DFT results

Mo(Sn) Σ3 (111)/[1-10] symmetric tilt grain boundary, bcc Mo host with Sn at the boundary, A = 0.69 nm² per solute by r²SCAN (remark: this method missed its lab check) => segregation energy from a substitutional site in bulk Mo (negative if bound) (most stable site) -1.13 eV
(2×1) phase of H-covered Ge(001), reaction H* + H* → H2(g) (recombinative desorption; both atoms leave one Ge atom) with both atoms from the first of two neighbouring top atoms that aren't dimerised (GeH-H and GeH-H), 2.56 nm² surface cell by HSE06-D3(BJ)//r2SCAN+rVV10 (remark: not checked against measurements; includes a rearrangement after desorption) => desorption energy of the gaseous product -0.05 eV
CNC(CH2)NC* → CH2CNC* + CN* on Ru(0001) precovered with 3.9 N atoms/nm², surface cell area 1.02 nm² by rev-vdW-DF2 (remark: not checked against measurements; the layer rearranges into a higher form than its reference, and a lower one may exist; the search may have missed a lower arrangement of the layer) => reaction energy (each species adsorbed separately) 0.23 eV
4H-silicon carbide, P-for-C substitution paired with a Cl-for-C substitution, 4H polytype, charge -1, C1 symmetry, local vibrational mode: the 2nd highest of 2, in a phonon gap by PBEsol at r2SCAN's lattice (remark: its lab check passed, but had no case like this) => harmonic wavenumber 626 cm-1
elementary step CH2C(CH2)NH* → CH2C(CH2)N* + H* on the Ni-terminated (100) surface of δ-Ni2Si (axes b < a < c) by RPBE//rev-vdW-DF2 => activation barrier from the adsorbed reactant 1.27 eV
YNi2Ge2 (space group I4/mmm), averaged over orientations, single crystal with fully diffuse surfaces by r2SCAN + a Boltzmann size-effect model (remark: not checked against measurements; its bulk resistivity comes from a calculation that missed its lab check) => square-wire resistivity at 295 K (5 nm wide) 49.1 μΩ cm, square-wire resistivity at 295 K (10 nm wide) 36.7 μΩ cm, square-wire resistivity at 295 K (20 nm wide) 30.3 μΩ cm, square-wire resistivity at 295 K (50 nm wide) 26.6 μΩ cm
C dangling bond (backed by three C) near the interface of SiO2 on diamond(111), 0.8 Å into the diamond from interface 2, total charge 0, reaction: C• + H2 → C-H + H by LC-ωPBE + transition-state theory with a kT/h prefactor (remark: one path at one site in one model; not checked against measurements) => log10 of the zero-point-corrected reverse rate per second (at 125 °C) 7.9, log10 of the zero-point-corrected reverse rate per second (at 400 °C) 10.2
bare Cu(111), reaction HfI4 → HfI3* + I* at a full inhibitor layer of acetic acid (bound by AcOH → C2H3O2* + ½ H2; 6.7 per nm²), less one molecule per cell,, 1.48 nm² cell by r2SCAN+rVV10 (remark: not checked against measurements; the inhibitors move aside, over an unknown barrier) => reaction energy (from the separated reactants to the adsorbed products) -2.76 eV
α-quartz silicon dioxide, interstitial Cu paired with a N-for-O substitution, charge -1, spin 1/2, about C1 symmetry, nucleus: O with 2 Si at 1.61 to 1.62 Å, 3.11 Å from the atom with the most spin by DD-PBE0 on HSE06 geometries (remark: this charge is never the stable one) => isotropic ¹⁷O hyperfine coupling a -7.54 MHz, axial ¹⁷O hyperfine coupling b (A∥ = a + 2b) -1.00 MHz, quadrupole coupling eQVzz/h of ¹⁷O -5.77 MHz, net spin on the atom (in its Voronoi cell) 0.011 electrons
C (space group Fd-3m), Br on C's site, in the growth that favours it most, with chemical potentials relative to the elements of -1.08 eV for Br and 0.12 eV for C by r2SCAN with HSE06 band edges (remark: not converged with the cell's size; an unsure finite-size correction; not checked against measurements) => formation energy with Fermi level at valence band top (charge +3) 14.97 eV, formation energy with Fermi level at valence band top (charge +2) 15.35 eV
aqueous conversion of [Co(C3H2O4)2(H2O)2]²⁻ (octahedral, quartet, ligand bound by 4 carboxyl O) to [Co(C3H2O4)2(H2O)3]²⁻ (octahedral, quartet, ligand bound by 3 carboxyl O), balanced by liquid water; ligand, in any protonation state: malonate by PBE0-D3(BJ)/SMD//B3LYP-D4 with no outer waters (remark: not checked against measurements) => standard Gibbs energy change at 25 °C 14.6 kJ/mol
unsupported 5-cation-layer Hf0.5Zr0.5O2 (-111) slab cleaved from the monoclinic P21/c phase, 44 Å² in-plane cell with alternate Hf and Zr layers, 1 O replaced by 1 × 2 F at each of the two surfaces by r2SCAN+rVV10 (remark: not checked against measurements) => mean cation Bader charge in cation layer 1 (counted from the face with the higher vacuum level) 2.67 e, mean cation Bader charge in cation layer 2 (counted from the face with the higher vacuum level) 2.67 e, mean cation Bader charge in cation layer 3 (counted from the face with the higher vacuum level) 2.66 e, mean cation Bader charge in cation layer 4 (counted from the face with the higher vacuum level) 2.67 e, mean cation Bader charge in cation layer 5 (counted from the face with the higher vacuum level) 2.67 e